With r²SCAN+rVV10, we obtain for a supported Au_4 cluster on bare TiC(100) (non-reacted adsorption configuration) (remark: this method missed its lab check) an energy of the heaped or upright form less the flat-lying form of -0.55 eV.
With r²SCAN molecular dynamics, we obtain for a primary knock-on aluminum atom in Al₂O₃ (structure: corundum, PKA coordination: 6 O, cell: 190 atoms, temperature: 0 K, recoil angle to [0001]: ~3°, angle from head-on to a bonded neighbor: 46°, impact parameter: 0.1 Å (Al atom 2.6 Å ahead), recoil energy: 27.1 eV, one trajectory) a potential energy over the perfect crystal's (at 36.84 fs) of 15.96 eV, a potential energy over the perfect crystal's (at 55.76 fs) of 12.72 eV, a potential energy over the perfect crystal's (at 81.05 fs) of 15.11 eV, a potential energy over the perfect crystal's (at 120.96 fs) of 13.05 eV, a potential energy over the perfect crystal's (at 180.96 fs) of 11.61 eV and a potential energy over the perfect crystal's (at 270.96 fs) of 8.39 eV.
Calculations on nitrogen adatom layer on the CoAl(110) surface exposing both aluminum and cobalt (0.91 nm² surface supercell) with r²SCAN+rVV10//rev-vdW-DF2 (remark: not checked against measurements; the surface itself rearranges; the energy of spin polarization is rev-vdW-DF2's; the slab's lower magnetic state isn't used) yield a mean formation energy per adsorbate (11.0 per nm², against N2(g)) of -0.41 eV and a mean formation energy per adsorbate (13.2 per nm², against N2(g)) of -0.29 eV.
With B3LYP-D4/C-PCM with no outer waters, we obtain for the aqueous [Al(C₁₀H₁₂N₂O₈)(OH)]²⁻ ion (octahedral, singlet, ligand bound by 2 amine N and 3 carboxyl O; ligand, in any protonation state: ethylenediaminetetraacetate) a shortest bond length from Al to the ligand's carboxyl O of 1.881 Å, a longest bond length from Al to the ligand's carboxyl O of 1.912 Å, a shortest bond length from Al to the ligand's amine N of 2.138 Å, a longest bond length from Al to the ligand's amine N of 2.184 Å and a bond length from Al to hydroxide of 1.785 Å.